Sm2Mn3Sb4S12 (space group C2/m, No. 12) / r²SCANh (remark: 4f moments left out) / spin moment of Mn: 4.33 μB